{"formula": "I4Li2Pb", "sg": "No. 65", "xc": "r²SCAN+rVV10", "elastic shear modulus [GPa]": 10, "modulus of elasticity [GPa]": 26}
{"formula": "HfTi2O6", "sg": "C2/m", "xc": "r²SCAN", "bulk modulus K [GPa]": 174}
{"formula": "Hf3O13Pb4Te", "sg": "No. 160", "xc": "r²SCAN", "calculated Eg (direct) [eV]": 2.37}
{"formula": "CaGe2Pd5(121)", "sg": "No. 71", "xc": "r²SCAN", "surface energy per unit area [J m⁻²]": 1.17}
{"formula": "germanium monotelluride", "sg": "No. 63", "xc": "r²SCAN+D4", "exfoliation energy [meV/Å²]": 17.0}
{"formula": "GeO8Zr3", "sg": "No. 121", "xc": "r²SCAN", "depth of the hole polaron level [eV]": 1.36, "self-trapped hole (STH) binding energy [eV]": 0.424}
{"formula": "I2La2Sb(0001)", "sg": "No. 166", "xc": "r²SCAN+rVV10", "surface energy per unit area [J m⁻²]": 0.10}
{"formula": "Ca8Bi5As", "sg": "I-4", "case": "(001) surface", "xc": "r²SCAN", "adsorption energy of intact N2 (r²SCAN) [eV]": -0.27}